Calculations on polar orthorhombic (Pca21) ZrO2 with Sn on 6.25% of the cation sites (clamped to the polar phase's (001) plane at +2% biaxial strain, in its own lowest orientation, one quasi-random Zr30Sn2O64 cell) with r2SCAN+rVV10 (remark: not checked against measurements) yield an energy relative to the polar Pca21 film of -12.0 meV per formula unit.
With r2SCAN+rVV10, we obtain for the band of the O-H stretch of hydrogen-bonded OH bonded to Si (the higher in wavenumber of 2 such; one mode per cell) at the reacting site after the step Al-O-H* + Hf(NMe2)4 → Al-O-Hf(NMe2)3* + HNMe2 (earlier: AlMe3 monomer binds at O-H and loses Me as CH4, then H2O replaces the grafted group's Me with OH, releasing CH4 (twice)) on hydroxylated α-cristobalite SiO$_{2}$(101) (single silanols, 4.9 OH/nm²) (1.6 nm² cell) (remark: not checked against measurements; the product may have lower forms) an infrared intensity (per cell, field normal to the surface) of 200 km/mol.